Simulation summary

When Au3Cu on GaSb(001) is calculated with r2SCAN with HSE06 band edges (remark: this method failed its lab check), the n-SBH is 0.39 eV and the p-SBH is 0.15 eV.
When AgMg(110) on top of ZnTiO3(0001) is calculated with r2SCAN+rVV10, the interfacial distance is 1.71 Å.
We ran r2SCAN with HSE06 band edges on ScNi2 on a GaN(10-10) substrate (remark: this method failed its lab check) and found that its n-SBH is 1.08 eV and its p-SBH is 2.07 eV.
When Al(111) on top of AlN(11−20) is calculated with r2SCAN+rVV10, the interfacial distance is 2.10 Å.
We ran r2SCAN with HSE06 band edges on Ni2Si on a Si(001) substrate, with Ca segregation (remark: this method failed its lab check) and found that its n-SBH is 0.38 eV and its p-SBH is 0.74 eV.
When tetragonal LaOF(101) contacted by CsCl-type LiTl(111) is calculated with r2SCAN+rVV10 with HSE06 band edges (remark: this method failed a lab check: a barrier's change between two metals on one substrate), the n-SBH is 2.19 eV and the p-SBH is 4.21 eV.
We ran r2SCAN with HSE06 band edges on crystalline Ir3W on amorphous ZrO2 with 7 O/nm² between them (remark: a learned potential made the glass; doubtful) and found that its p-SBH is 2.327 eV.
When amorphous SiO2/largely crystalline HfO2 with an oxide layer of 75% Ta and 25% In is calculated with r2SCAN (remark: a learned potential made the glass), the Vth change is -0.148 V, the added stack thickness Δt is 3.119 Å and the E_form per cation w.r.t. crystalline oxide is 0.258 eV.
When Pm-3m NiAl(111) on Pbcn Mo2C(101) is calculated with r2SCAN+rVV10, the work of interfacial separation is 4.50 J/m², the shortest film–substrate distance is 1.95 Å and the Φ(NiAl) − Φ(Mo2C) is 0.37 eV.
When NbB2 on a GaN(000-1) substrate is calculated with r2SCAN, the interfacial energy is 0.38 J/m².
We ran r2SCAN+rVV10 on a cubic ZrN(100)/trigonal SnS2(0001) stack (remark: this method failed a lab check: work of separation) and found that its work of interfacial separation is 1.72 J/m².
When Zr5Ge3 on a 3C-SiC(110) substrate is calculated with r2SCAN, the interfacial energy is 1.89 J/m².
When the crystalline Mo3NbN4–a-HfO2 interface is calculated with r2SCAN (remark: a learned potential made the glass), the work function Φ of the detached electrode is 3.632 eV and the unrelaxed Wad is 2.267 J/m².
We ran HSE06+SOC on InAs0.8125Sb0.1875/GaAs0.3125Sb0.6875 on GaSb(001) and found that its conduction-band offset (GaAs0.3125Sb0.6875 minus InAs0.8125Sb0.1875) is 0.489 eV, its valence-band offset (InAs0.8125Sb0.1875 minus GaAs0.3125Sb0.6875) is -0.300 eV, its computed band gap of InAs0.8125Sb0.1875 is 0.111 eV and its computed band gap of GaAs0.3125Sb0.6875 is 0.300 eV.
When Tl(0001) on WO3(010) (monoclinic tungsten trioxide structure) is calculated with r2SCAN+rVV10 with HSE06 band edges, the n-SBH is 0.13 eV.
When RuAl on a c-BN(001) substrate is calculated with r2SCAN with HSE06 band edges (remark: this method failed its lab check), the n-SBH is 2.76 eV and the p-SBH is 3.02 eV.
We ran r2SCAN with hybrid band edges on amorphous Ca2Y2O5 on GaN (remark: a learned potential made the glass; this method failed a lab check: barrier for electrons) and found that its conduction-band offset (Ca2Y2O5 minus GaN) is 1.522 eV.
We ran r2SCAN with hybrid band edges on a-Y0.7Ca0.3O1.35 on top of GaN (remark: a learned potential made the glass) and found that its valence-band offset (GaN minus Y0.7Ca0.3O1.35) is 0.795 eV.
When crystalline Mo3Nb on amorphous ZrO2 with 7 O/nm² between them is calculated with r2SCAN (remark: a learned potential made the glass; this method failed its lab check), the effective work function is 4.166 eV.
We ran r2SCAN on the Pb3Tc–a-Al2O3 interface (remark: a learned potential made the glass) and found that its work function Φ of the detached electrode is 3.890 eV and its unrelaxed Wad is 0.260 J/m².
We ran dielectric-dependent PBE0 on amorphous Hf0.6Ti0.4O2 on monolayer MoSe2 (remark: a learned potential made the glass; this method failed its lab check) and found that its computed dielectric film band gap (Eg) is 5.332 eV.
We ran r2SCAN+rVV10 with HSE06 band edges on R-3 TiNb3O6(10-11) on F-43m GaP(110) and found that its valence-band offset (TiNb3O6 minus GaP) is -0.14 eV and its conduction-band offset (TiNb3O6 minus GaP) is -1.00 eV.
We ran r2SCAN+rVV10 with HSE06 band edges on cubic La2Hf2O7(110) contacted by L21 Co2FeAl(110) (remark: this method failed a lab check: a barrier's change between two metals on one substrate) and found that its n-SBH is 2.61 eV and its p-SBH is 3.29 eV.
When hexagonal SrIn2P2(0001) contacted by orthorhombic Cr3C2(001) is calculated with r2SCAN+rVV10 with HSE06 band edges (remark: this method failed a lab check: a barrier's change between two metals on one substrate), the n-SBH is 1.03 eV and the p-SBH is -0.03 eV.